We ran DFT (r2SCAN) on Sr₄MgPd (C2/c) and found that its states at the Fermi level is 0.80 per eV per atom.